Simulation summary

r2SCAN+rVV10 with HSE06 band edges run on cubic Ga7AlSb8 [F-43m], antimony on the aluminum site, under the most favorable growth conditions for the defect (remark: further charges may be stable) finished: formation energy with Fermi level in mid gap = 1.53 eV
r2SCAN with HSE06 band edges run on β-NaGaO2, magnesium atom occupying a sodium lattice site, under the most favorable growth conditions for the defect (remark: further charges may be stable) finished: formation energy with Fermi level in mid gap = -0.74 eV
r2SCAN with HSE06 band edges run on monoclinic HfAs8O18 [C2/c], interstitial hydrogen, under the most favorable growth conditions for the defect finished: formation energy with Fermi level in mid gap = 1.36 eV
r2SCAN with HSE06 band edges run on triclinic Y3BiO7 [P-1], interstitial oxygen, Δμ from equilibrium with the host's decomposition products finished: formation energy with Fermi level in mid gap = 1.29 eV